Simulation summary

r²SCAN gives Zr₂RuCo (space group R3̄m, No. 166) (remark: not the ground state) a cell volume per atom of 17 Å3/atom.

HSE predicts that Sr₂FeNbO₆ (space group C2/m, No. 12) (+1.2% [010] uniaxial strain) (remark: not the ground state) has a maximum first-shell Fe–neighbour separation r_max of 2.027 Å and a strain averaged over the two transverse directions of -0.298 %.